DFT results

We ran HSE on CaAl$_{2}$O$_{4}$ (Cmcm) and found that its theoretical lowest direct bandgap is 6.27 eV.
When orthorhombic Y$_{2}$TiO$_{5}$ (Pnma) is calculated with r²SCAN, the net magnetization is 0.00 Bohr magnetons per atom.
We ran r²SCAN on Mg2Ag6In (I4/mmm) and found that its ΔE$_{f}$ is -0.10 eV atom⁻¹.
When Fe on Bi's site in Bi12SnO20 (I23) is calculated with the study of a defect (r2SCAN, against HSE06's band edges), the defect formation energy for a midgap Fermi level, minimized over the allowed atomic chemical potentials is 1.33 eV.